Calculated properties

With rev-vdW-DF2, we obtain for isolated selenium adatom on an unsupported 2H-WS₂ monolayer (remark: not checked against measurements) a binding energy of the free neutral atom to the sheet (positive if bound) of 1.48 eV.
With r2SCAN+rVV10, we obtain for F adatom on free-standing monolayer phosphorene (remark: not checked against measurements) a binding energy of the free neutral atom to the sheet (positive if bound) of 2.97 eV.
With HSE06, we obtain for an adatom of S on free-standing monolayer SnS (puckered) (remark: not checked against measurements) a binding energy of the free neutral atom to the sheet (positive if bound) of 2.55 eV.
With r2SCAN+rVV10, we obtain for isolated molybdenum adatom on an unsupported 2H-MoS₂ monolayer (remark: the same atoms are lower as another defect; not checked against measurements) a binding energy of the free neutral atom to the sheet (positive if bound) of 1.19 eV.